DFT results

BaSrGeO4 in P212121 | r²SCAN | gap slope with pressure 76.2 meV/GPa | calculated gap slope with log volume -6.07 eV | calculated least direct gap slope with log volume -6.20 eV | hydrostatic bulk modulus 79.6 GPa
Li2CuNiF6 in P21/c | r²SCAN+U | mean Bader charge (Li) 0.92 e | mean Bader charge (Cu) 1.43 e | mean Bader charge (Ni) 1.49 e | mean Bader charge (F) -0.80 e
CaMgRu2Ge2 in P4mm | r²SCAN | mean interband ε2 from 800 to 2500 nm 18
Ca2Au5Ge3 in Ibam | r²SCAN | states at the Fermi level per eV per atom of its element (Ca 3d) 0.29 | states at the Fermi level per eV per atom of its element (Au 5d) 0.11 | states at the Fermi level per eV per atom of its element (Ge 4s) 0.056 | states at the Fermi level per eV per atom of its element (Ge 4p) 0.48
Ti$_5$Rh$_2$In$_4$ in #55 | r²SCAN | mean interband ε2 from 800 to 2500 nm 44
Sc$_4$PtCu$_2$Zn in #166 | r²SCAN | electrons per atom (filled shells, Zn 3d) 9.9 | band centre from the Fermi level (filled shells, Zn 3d) -7.30 eV
Al2TeSe4 in I4/m | r²SCAN+rVV10 | distance to the next valence band 0.96 eV
LaRh$_3$P in #107 | r²SCAN | bulk modulus 164 GPa
silver(I) sulfate (Ag$_2$SO$_4$) in #121 | r²SCAN | field gradient Vzz (O) 13.6 ×10²¹ V/m² | field gradient's asymmetry (O) 0.35 | quadrupole coupling size (O) 8.44 MHz | highest NQR line (O) 2.48 MHz
gallium monosulfide (GaS) in #58 | r²SCAN | field gradient Vzz (Ga) -8.35 ×10²¹ V/m² | field gradient's asymmetry (Ga) 0.14 | quadrupole coupling size (Ga) 34.5 MHz | highest NQR line (Ga) 17.3 MHz | field gradient Vzz (S) -11.4 ×10²¹ V/m² | field gradient's asymmetry (S) 0.19
Ba$_6$Ag$_3$O in #36 | r²SCAN | mean Bader charge (Ba) 1.07 e | mean Bader charge (Ag) -1.64 e | mean Bader charge (O) -1.49 e
NbW$_2$Mo in #71 | r²SCAN | shear modulus 122 GPa | Young's modulus 319 GPa | Poisson ratio 0.30 | density 14.2 g/cm³ | hydrostatic bulk modulus 271 GPa | universal anisotropy index 0.20
Cs$_2$Pa$_3$ReO$_{12}$ in #166 | r²SCAN + spin-orbit coupling | valence spin splitting 0.00 meV | valence spin splitting coefficient α 0.00 eV Å | conduction spin splitting 0.00 meV | conduction spin splitting coefficient α 0.00 eV Å
TlAuPuTe3 in Cmcm | r²SCAN+rVV10 | volume 30.7 Å³/atom
La8As3Te4Se in R-3m | r²SCAN+rVV10 (remark: metallic, and in good metals electrons carry most of the heat) | bulk over shear modulus 1.82 | longitudinal sound speed 4.22 km/s | transverse sound speed 2.38 km/s | mean sound speed 2.64 km/s | Debye temperature 249 K | minimum lattice thermal conductivity 0.50 W/(m K)
ordered YIn$_{0.5}$Ga$_{0.5}$ in #123 | r²SCAN | electrons per atom (filled shells, Ga 4s) 1.2 | band centre from the Fermi level (filled shells, Ga 4s) -6.48 eV | electrons per atom (filled shells, Ga 4p) 2.2 | band centre from the Fermi level (filled shells, Ga 4p) -2.11 eV
Hf$_3$TaZn$_2$ in #123 | r²SCAN | resistivity times mean free path along worst axis 58.6 ×10⁻¹⁶ Ω m²
Cs2Tl3NpO6 in C2/m | r²SCAN shifted to the HSE06 gap | refractive index at 589 nm (at 9° from a) 2.14 | refractive index at 589 nm (along b) 2.16 | refractive index at 589 nm (nearly perpendicular to the ab plane) 2.24
Mo$_4$Ga$_{20}$Te in #87 | r²SCAN | states at the Fermi level per eV per atom of its element (Mo 4d) 0.56 | states at the Fermi level per eV per atom of its element (Ga 4s) 0.033 | states at the Fermi level per eV per atom of its element (Ga 4p) 0.20 | states at the Fermi level per eV per atom of its element (Te 5s) 0.013 | states at the Fermi level per eV per atom of its element (Te 5p) 0.24
Sc$_2$MoRu$_5$B$_2$ in #127 | r²SCAN | calculated band gap 0.00 eV
Na$_3$NpF$_7$ in #8 | r²SCAN+U | magnetisation 0.21 T
Cs$_4$Cl$_3$F in #65 | r²SCAN+rVV10 | mean Bader basin volume (Cs) 39.0 Å³ | mean Bader basin volume (Cl) 38.3 Å³ | mean Bader basin volume (F) 21.3 Å³
L21 ErAg2In | r²SCAN | electrons per atom (filled shells, Er 5d) 2.3 | band centre from the Fermi level (filled shells, Er 5d) -2.45 eV | electrons per atom (filled shells, Ag 4d) 9.7 | band centre from the Fermi level (filled shells, Ag 4d) -5.33 eV | electrons per atom (filled shells, In 5s) 1.2 | band centre from the Fermi level (filled shells, In 5s) -6.11 eV
MgAg$_2$Al in #123 | r²SCAN | states at the Fermi level 0.20 per eV per atom
USeBr in #2 | r²SCAN+rVV10 | energy above hull 50 meV/atom | cohesive energy 5.05 eV/atom | density 7.24 g/cm³ | formation energy with spin-orbit coupling -1.602 eV/atom
AuZr4N3 in P63/mmc | r²SCAN | mean Bader charge (Au) -1.46 e | mean Bader charge (Zr) 1.84 e | mean Bader charge (N) -1.97 e
TlNi$_2$SbO$_6$ in #146 | r²SCAN+U | nearest neighbours (Sb–O) 1.98 Å | nearest neighbours (Ni–O) 2.03 Å | nearest neighbours (Tl–O) 2.17 Å
VPt2Zn in P4/mmm | r²SCAN | permittivity at 633 nm (ε1) 0.78 | permittivity at 633 nm (ε2) 26
Sr$_4$P$_2$BrCl in #10 | r²SCAN+rVV10 | volume 30.5 Å³/atom
Rb$_2$Cu$_2$PaTe$_4$ in #12 | r²SCAN+rVV10 | electron mass (at 3° from c) 0.66 m_e | electron mass (along b) 1.1 m_e | electron mass (at 3° from the normal to the bc plane) 7.0 m_e
Ba$_2$Pt$_4$SnSb$_3$ in #115 | r²SCAN | volume 24.2 Å³/atom
ordered Rb$_{0.5}$Na$_{0.5}$At in #166 | r²SCAN+rVV10 | hole mass (in the ab plane) 2.3 m_e | hole mass (along c) 2.5 m_e